First-principles data

1. Cd2SeTe (R3m): PBEsol volume 31.2 Å³/atom
2. ordered Ge0.625Sn0.375 (Pmm2): PET-MAD-S 1.6 (machine-learned potential) volume 27.5 Å³/atom